MS-B86bl run on PdTiP (001) surface (Pnma), 10.9 Å film finished: near-Fermi-level density of states (DOS, window half-width ≈ 0.2 eV) = 0.815 states/eV per atom
PET-MAD-S 1.6 (machine-learned potential) run on wurtsalt ZrZnN2 finished: formation energy from the elements = -1.17 eV/atom